Calculated properties

* SiH3(NEt2) adsorbed on bare Ru(0001), coverage 0.99 per nm², reacted: split into SiC4H10N (on Ru) and 3 × H (on Ru), 2 Si-H and 1 C-H bonds opened: r2SCAN+rVV10 Σq_Bader over the original adsorbate atoms -0.61 e, change in surface work function due to the adsorbate -1.07 eV